a single Rh adatom at a close-packed step of Au(100) was studied in transition-state theory on PBEsol with r²SCAN+rVV10's prefactor (remark: the same calculation in r2SCAN+rVV10 missed its lab check on barriers; a lower route may have been missed; the adatom is metastable, as it's lower once it enters or rearranges the surface; functionals disagree on its spin; the prefactor is assumed, and may be tenfold off), where its rate per path of descending the step by exchange (25 °C) equals 140000 s⁻¹, its rate per path of descending the step by exchange (100 °C) equals 4.5e+06 s⁻¹, its rate per path of descending the step by exchange (250 °C) equals 2.3e+08 s⁻¹ and its rate per path of descending the step by exchange (400 °C) equals 2e+09 s⁻¹.
Within transition-state theory on r²SCAN+rVV10, an adsorbed Cr monomer at a type-B step (triangular microfacet) on Ag(111) (remark: this method missed its lab check on barriers; the prefactor is assumed, and may be tenfold off) is found to have a rate per path of descending the step by exchange (25 °C) of 3.5e+09 s⁻¹, a rate per path of descending the step by exchange (100 °C) of 1.2e+10 s⁻¹ and a rate per path of descending the step by exchange (250 °C) of 4.8e+10 s⁻¹.